DFT results

Si solute atom in the Σ9 (114)/[1$\bar{1}$0] symmetric tilt GB of face-centred cubic Rh, X_Rh substitutional at the GB, distance to GB plane 1.1 Å, one X atom per 1.23 nm² by r2SCAN (remark: this method missed its lab check) => segregation energy ΔE$_{seg}$ from a bulk Rh substitutional site (negative if bound) -0.27 eV
manganese at the coincidence-lattice interface of rhodium (111) with the (0001) face of β-phase Si$_{3}$N$_{4}$, Rh replaced by a solute atom 0.9 Å from the interface, coverage one solute per 1.56 nm², 25 and 3 surface cells matched, relative rotation 30°, Si$_{3}$N$_{4}$ strained 2% and 2% by r2SCAN (remark: not checked against measurements; an idealized interface, with no sites tried inside the Si3N4) => segregation energy ΔE$_{seg}$ from a bulk Rh substitutional site (negative if bound) -0.38 eV